First-principles data

hexagonal La2O3 [P-3m1], N substituting for O next to Si substituting for La (N_O–Si_La), charge +1, spin 1/2, on the O site with 6 La at a mean 2.73 Å, about Cs symmetry, nucleus: La with 6 O at 2.39 to 2.73 Å and 1 N at 2.41 Å, 2.41 Å from the atom with the most spin | PBEsol on HSE06 geometries (remark: this charge is never the stable one) | integrated spin magnetization in the atom's Voronoi volume 0.065 electrons